Simulation summary

gaseous Mo(NEt2)5 by PBE0-D3(BJ) → permanent electric dipole moment 0.33 D, highest occupied molecular orbital (HOMO) energy -4.53 eV, calculated HOMO/LUMO gap, ΔE_H-L 3.08 eV, vibrational zero-point energy 1834.4 kJ mol⁻¹, standard entropy S° at 298 K 877 J/(mol K), harmonic wavenumber of the most intense infrared absorption 1042 cm-1
wurtzite-type GaN with gadolinium substituted on 16.7% of the cation sites, (0001) film at -2% biaxial strain, one quasi-random Ga40Gd8N48 cell by GGA-PBEsol (remark: the same calculation in r2SCAN+rVV10 missed its lab check) → high-frequency dielectric constant perpendicular to the c axis 6.31, ε_zz^∞ (z ∥ c) 6.54
substitutional gallium impurity on a host site 4.6 Å below the stepped (211) face of iridium by rev-vdW-DF2 → vertical offset of Ga above the highest atoms of the clean substrate -4.60 angstrom, off-center displacement of Ga 0.01 angstrom, distance from the gallium atom to its nearest iridium neighbor 2.71 angstrom, net charge on gallium (Bader partitioning) 0.81 e, largest host-lattice atomic displacement u_max 0.03 angstrom
a-SiO₂ with an OH site density of 4.1 sites/nm², reaction [C4H10O2Si]H* + HfCp(NMe2)3 → [C4H10O2Si]Hf(C5H5)(NMe2)2* + HNMe2 (HfCp(NMe2)3 = (cyclopentadienyl)tris(dimethylamido)hafnium) at a full inhibitor layer of butyltrihydroxysilane (bound by Si(nBu)(OH)3 + H* → SiC4H11O2* + H2O; 2.8 per nm²), less one molecule per cell,, 1.45 nm² cell by optB88-vdW//r2SCAN+rVV10 (remark: not checked against measurements; one patch of a glass that a learned potential made; the slab has a lower form) → E_TS − E(separated reactants) -1.28 eV, E(adsorbed products) − E(separated reactants) -2.27 eV, overall energy change of reaction from isolated reactants to isolated products -1.64 eV
isolated Cu adatom at a close-packed step of the Cu(100) surface by transition-state theory on RPBE with r2SCAN+rVV10's prefactor (remark: the same calculation in r2SCAN+rVV10 missed its lab check on barriers) → single-path rate of adatom descent at the step via the hopping mechanism at 25 °C 11 s⁻¹, single-path rate of adatom descent at the step via the hopping mechanism at 100 °C 2300 s⁻¹, single-path rate of adatom descent at the step via the hopping mechanism at 250 °C 1e+06 s⁻¹, single-path rate of adatom descent at the step via the hopping mechanism at 400 °C 3e+07 s⁻¹
adsorbed BCl₃ on a fluorinated α-Al₂O₃ (0001) surface carrying 15.3 bridging F atoms per nm², coverage 0.73 per nm², intact by HSE06-D3//r2SCAN+rVV10 (remark: not checked against measurements) → adsorption energy, defined as E(adsorbate/surface) − E(surface) − E(free adsorbate) -0.39 eV
added Mg atom in a-GeO₂, charge +2, mean over cells' lowest sites by r²SCAN (remark: a learned potential made the glass) → Bader partial charge of magnesium 1.78 e, total magnetisation 0 μ_B
Al_Ru in Ru(0001) (site depth 4.2 Å) by r2SCAN+rVV10 on rescaled rev-vdW-DF2 geometries (remark: the same calculation in rev-vdW-DF2 missed its lab check on pure metals) → substitution energy of Al for Ru relative to bulk Al and bulk Ru -0.65 eV
polar Pca2₁ phase of HfO₂ with 9.38 cat.% Ba and compensating vacancies on 4.69% of O sites, stress-free, one quasi-random Hf29Ba3O61 cell by r2SCAN+rVV10 (remark: not checked against measurements; a more distorted form of the stress-free polar phase is lower) → unit-cell edge length a 5.281 angstrom, unit-cell dimension along the b axis 5.050 angstrom, c-axis length 5.133 angstrom
SiC (P63mc), Te on Si's site at the stacking fault (4,1) on (0001), 4H polytype, Zhdanov numbers counted towards the Si face, charge 0, relative to its hexagonal site in the bulk by PBEsol on rescaled r2SCAN geometries (VASP) (remark: not checked against measurements) → segregation energy in a cubic-stacked layer 0.3 Å from the fault centre towards the cation face -0.298 eV, relative defect energy ΔE at a cubic (k) site 2.2 Å from the fault mid-plane towards the anion-polar face -0.340 eV
a-In–Ga–Zn–O with cation ratio In:Ga:Zn = 4:1:1, In atom (bonded to 5 O; 3.32 Å from the defect) at interstitial H (charge -1; as a hydroxyl; nearest metals In at 2.4 Å, Zn at 2.5 Å, In at 2.5 Å, In at 2.8 Å and In at 2.9 Å) by HSE06 on r2SCAN geometries (remark: such values missed their lab check, which had only other elements; a learned potential made the glass; metals trap two of the electrons, and in HSE06 such forms are almost never as stable as charge +1; includes a lasting rearrangement of the glass) → ¹¹⁵In quadrupole coupling C_Q (eQV_zz/h) -136 MHz
L12 HfRh₃, r2SCAN structure by PBEsol + Boltzmann transport with a constant mean free path (remark: the same calculation in r2SCAN missed its lab check) → apparent carrier concentration from the magnitude of the mean Hall coefficient at 295 K 4.57 ×10²² cm⁻³, Hall-effect mobility at 295 K per nm of carrier mean free path 1.90 cm2/V·s
H2 adsorbed on Al-terminated RuAl(100) precovered with 1.9 tmm per nm², 1.07 nm² cell, tmm: trimethylenemethane by rev-vdW-DF2 → adsorbate H–H bond length 0.75 angstrom
amorphous In-Ga-Zn oxide (In:Ga:Zn = 2:1:1), Ga atom (bonded to 4 O at 1.83 to 1.92 Å), defect-free, quenched sample 3 by r2SCAN with semicore states (remark: such values missed their lab check; a learned potential made the glass) → ⁷¹Ga quadrupole coupling C_Q (eQV_zz/h) -19.6 MHz
a-In–Ga–Zn–O with cation ratio In:Ga:Zn = 3:1:2, Ga atom (bonded to 4 O at 1.83 to 1.91 Å), defect-free, quenched sample 5 by HSE06 on r2SCAN geometries (remark: such values missed their lab check; a learned potential made the glass) → ⁷¹Ga quadrupole coupling C_Q (eQV_zz/h) -14.0 MHz
LaF3(0001), ligand transfer F* + SiHCl(CH3)2 → Cl* + SiHF(CH3)2, which hands Cl to a top La atom (originally bonded to 9 F), 1.33 nm² cell by transition-state theory on r2SCAN+rVV10 (remark: this method missed its lab check on barriers) → log10(rate/s⁻¹) per free site, from the gas at 1 Torr and 150 °C -0.4, log10(rate/s⁻¹) per free site, from the gas at 1 Torr and 250 °C -0.3, log10(rate/s⁻¹) per free site, from the gas at 1 Torr and 350 °C -0.3, lg(k/s⁻¹) at 150 °C, reactant already adsorbed 5.1, lg(k/s⁻¹) at 250 °C, reactant already adsorbed 6.4, lg(k/s⁻¹) at 350 °C, reactant already adsorbed 7.3
amorphous In-Ga mixed oxide with a molar In-to-Ga ratio of 3:1, In atom (bonded to 5 O; 3.98 Å from the defect) at an O vacancy holding one H (charge +1; as H on metal; the missing O was bonded to 1 In and 2 Ga; nearest metals Ga at 2.1 Å, In at 2.3 Å, Ga at 2.7 Å, Ga at 3.3 Å and In at 3.5 Å) by r²SCAN (remark: such values missed their lab check, which had only other elements; a learned potential made the glass) → ¹¹⁵In quadrupole coupling C_Q (eQV_zz/h) -263 MHz, η_Q 0.71
bare NiSi(010), in the setting Pnma, whose b is the shortest axis, surface Ni atom (bonded to 4 Si, and to C and Ga of the adsorbate; 0.4 Å above the adsorbate-free surface's top heavy atom) beside intact adsorbed GaEt3, coverage 0.89 per nm² by RPBE ΔSCF on r2SCAN+rVV10 geometries (remark: its lab check passed, but had no case like this; the thin slab distorts; the surface is metastable, as it has a lower form; partly dissociated, with a bond stretched by over 18%; at best metastable, as a reacted form is lower) → ΔE_B(Ni 2p3/2) relative to the substrate line -0.52 eV
substitutional Sb on one Si site 0.4 Å below the Si-terminated NbSi₂(10-12) surface by r2SCAN+rVV10 on rescaled rev-vdW-DF2 geometries (remark: the same calculation in rev-vdW-DF2 missed its lab check on pure metals) → substitution energy of Sb for Si (Sb referenced to gas-phase SbH₃ minus 3/2 H₂, Si to solid Si) -2.14 eV, energy change on moving the impurity to this site from an equivalent site 4.1 Å below the surface -2.14 eV
amorphous In-Zn oxide (In:Zn = 5:1), O atom (bonded to 3 In; 3.85 Å from the defect) at interstitial H (charge +1; as a hydroxyl; nearest metals In at 2.5 Å, In at 2.7 Å, In at 2.8 Å, In at 2.8 Å and In at 2.9 Å) by r²SCAN (remark: such values missed their lab check; a learned potential made the glass) → nuclear quadrupole coupling constant C_Q of ¹⁷O 5.12 MHz, η_Q 0.21
SiN(C(CH₃)(NCH₃))(CH₃) on CoSi₂(111) with Si termination by rev-vdW-DF2 (remark: this method missed its lab check) → formation energy w.r.t. CH₄(g) + NH₃(g) + SiH₄(g) + H₂(g) 2.27 eV
(211)-twin boundary in the C54 form of TiSi₂, with a the shortest axis and c the longest by r²SCAN (remark: not checked against measurements) → work of separation 2.35 J/m^2
Si₃₂C₁₆O₄₈H₃₂ supercell representing OSG (SiCOH) with one CH₂ bridge per three oxygen bridges, reaction Si-O + HCl → Si-Cl + H-O of one molecule with one Si-O bond, at one 1.62 Å bond picked as typical, with the attacked Si bonded to 3 O and 1 C, and the leaving O to 2 Si at an angle of 142° to the bond by r2SCAN on r2SCAN+rVV10 geometries (remark: not checked against measurements; the glass is a bond-switching model) → pre-reactive complex energy relative to the separated reactants (free molecule and empty glass) -0.01 eV
polar orthorhombic (Pca21) Hf0.5Zr0.5O2 with Y on 6.25% of the cation sites, Ti on 3.12% of the cation sites and compensating vacancies on 1.56% of the O sites, stress-free, one quasi-random Zr15Hf14Y2TiO63 cell, uniform polarization reversal through the tetragonal structure by HSE06 on r2SCAN+rVV10 geometries → calculated bandgap (at the transition state) 4.52 eV